Computed values

NiCu₂Al(11-20) (R3m, #160), film 7.9 angstroms in thickness by HSE06 -> E_vac − EF 4.12 eV
MoSSe (Pmmn, #59), isolated sheet, number of layers: 2 by rVV10 -> calculated minimum direct band gap 1.346 eV
Mg₃Zn₈Al (R3m, #160) by HSE06 -> density of states within about 0.4 eV of the Fermi energy 0.265 states/eV per atom
YScIn₂N₄ (I-4m2, #119) by PET-OMAD-S (machine-learned potential) -> stiffness matrix element C44 104.4 GPa, VRH Poisson's ratio 0.264, polycrystalline longitudinal sound velocity 6.525 km s⁻¹, speed of sound (shear waves, polycrystal) 3.696 km s⁻¹, Debye temperature from elastic wave velocities 524.1 K
Sr₄Nb₃SbO₁₄ (Cm, #8) by PBEsol (remark: doubtful) -> orientationally averaged effective hole mass (harmonic average) 1.728 m_e
Cu₂In₂SeS₃ (C2, #5) by r2SCAN -> Voigt–Reuss–Hill shear modulus 26.27 GPa, E_VRH 70.08 GPa, enthalpy of mixing ΔH_mix from the I-42d end members CuInSe₂ and CuInS₂ 2.498 meV per atom, VRH Poisson's ratio 0.334, polycrystalline longitudinal sound velocity 4.580 km s⁻¹, speed of sound (shear waves, polycrystal) 2.288 km s⁻¹
InGa₃AsSb₃ (R3m, #160) by r2SCAN -> calculated band gap Eg 0.00 eV
Ge₃Si(1 1 0) (I-42d, #122), H-terminated 15.9 Å slab by r2SCAN+D3(BJ) -> CBM depth below vacuum 3.33 eV
Hf₂TiNi₂(0 0 1) (Immm, #71), film 4.2 angstroms in thickness by HSE06 -> calculated band gap Eg 0.00 eV
MgAl2Se4 (R-3m), sheet, 2 layers by HSE03+SOC -> CBM depth below vacuum 3.33 eV
Sr3BiO6 (R-3) by vdW-DF-C09 -> density of states within about 0.4 eV of the Fermi energy 1.080 states/eV per atom
rock-salt zirconium carbide, point defect B(C), substitution level 1/16 by r2SCAN -> cell length a 4.722 Å, avg. dopant–NN distance (6 neighbors) 2.397 Å, relative variation of the volume per atom 0.664 %
Li₂PbGeCl₆ (R3, #146), point defect Na(Li) (site 1 of 2), substitution level 1/6 by r2SCAN -> substitution energy E_sub 0.00 eV
Au₂ZnGa₂ (P6₃/mmc, #194), point defect Ag(Au), substitution level 1/12 by r2SCAN -> density of states within about 0.4 eV of the Fermi energy 0.345 states/eV per atom
Pb₃SnS₄(10-10) (R-3m, #166), film 6.0 angstroms in thickness by HSE06 (remark: doubtful) -> calculated band gap Eg 0.51 eV
Pt₃Ni₂Al(0 1 0) (Cmmm, #65), film 5.8 angstroms in thickness by PBEsol+DMFT -> largest screened d-shell local moment in the paramagnetic phase 0.724 μ_B, largest instantaneous d-shell magnetic moment 1.068 μ_B, effective mass enhancement 2.268
antiferroelectric sodium cyanide(0 0 1), film 14.6 angstroms in thickness by r2SCAN -> calculated minimum direct band gap 4.895 eV
Ba₂Ag₄Zn₃Ga (C222, #21), point defect Li(Ag) (site 1 of 3), substitution level 1/12 by r2SCAN -> cell length a 6.615 Å, unit-cell parameter b 6.847 Å, cell length c 10.30 Å, avg. dopant–NN distance (4 neighbors) 2.700 Å, relative variation of the volume per atom 0.166 %
HfZr₂Fe₉ (R-3m, #166) by r2SCAN -> density of states within about 0.4 eV of the Fermi energy 0.512 states/eV per atom, spin polarization near EF -21.67 %, largest local spin magnetic moment μ_spin 2.598 μ_B
Rb₂MgClBr₃ (Immm, #71) by HSE12+SOC -> electron band mass 0.35 m_e
ScZr₄N (P-1, #2) by HSE12s -> density of states within about 0.4 eV of the Fermi energy 0.687 states/eV per atom
Hf₅Sb₃ (Fmmm, #69), point defect Sb(Hf)× (4-fold site), supercell size: 32 atoms by PBEsol -> density of states within about 0.4 eV of the Fermi energy 0.473 states/eV per atom
Ir₂Rh(0 0 1) (Immm, #71), film 12.1 angstroms in thickness by HSE06 -> E_vac − EF 4.67 eV
Li₂MgCoF₆ (R3, #146), point defect Na(Li) (6-fold site), substitution level 1/8 by PBEsol -> net μ_spin per cell 12 μ_B, largest local spin magnetic moment μ_spin 2.622 μ_B
Mo₂VReTe₈ (Imm2, #44), point defect v(Te)× (site 4 of 4), supercell size: 24 atoms, reference: pure elements by r2SCAN (remark: doubtful: it includes the strain energy of another functional's geometry) -> ΔEf 1.54 eV
SnAs (tin arsenide) (R3m, #160), isolated sheet, number of layers: 2 by PBEsol+D3 -> CBM depth below vacuum 4.41 eV
SnSSe (P3m1, #156), point defect S(Sn)× (site 3 of 4), supercell size: 36 atoms, reference: pure elements by rev-vdW-DF2 -> ΔEf 1.80 eV
RuAgCuO4 (Imma), neutral Ag-on-Ru antisite, 28-atom cell by r2SCAN (remark: doubtful) -> average displacement of first-nearest-neighbor atoms away from the defect site 0.349 Å, largest displacement magnitude among host-lattice atoms 0.659 Å
NaLiBe₂As₂ (P-3m1, #164), point defect Beᵢ×, supercell size: 54 atoms by r2SCAN -> largest displacement magnitude among host-lattice atoms 1.349 Å
Ba₅Bi₃O (Fmmm, #69), point defect V(Bi)× (site 3 of 3), supercell size: 36 atoms by HSE06 -> calculated max. energy gap near EF 0.516 eV
CaSn₂S₃(1 1 0) (I4/mmm, #139), film 8.6 angstroms in thickness by PBEsol -> CBM depth below vacuum 3.27 eV
Ga2Al10AsP7Sb4 (Cm) by PET-MAD-S 1.6 (machine-learned potential) -> polycrystalline longitudinal sound velocity 5.784 km s⁻¹, speed of sound (shear waves, polycrystal) 3.267 km s⁻¹, Debye temperature from elastic wave velocities 377.9 K